## orthorhombic Pb₂MgMoO₆ (space group Pnma)
r2SCAN+U results
formation energy: -2.0 eV per atom